Simulation summary

With r²SCAN, we obtain for TiBiS2 (P-6m2) a net magnetic moment μ of 0.21 μB per atom.
With HSE, we obtain for intermetallic FePt₅ (Cmmm) a net magnetic moment μ of 0.99 μB per atom.
With r²SCAN, we obtain for antiperovskite manganese copper nitride (remark: not the ground state) a net magnetic moment μ of 2.14 μB per atom.
Calculations on intermetallic AlCoCuNi (Pmmm) with r²SCAN yield a net magnetic moment μ of 0.26 μB per atom.